β-diniobium carbide (P-31m), substitutional Rh on the Nb site (Rh_Nb), on 1 of 18 sublattice sites by DFT (PBEsol) -> substitution energy E_sub 1.0 eV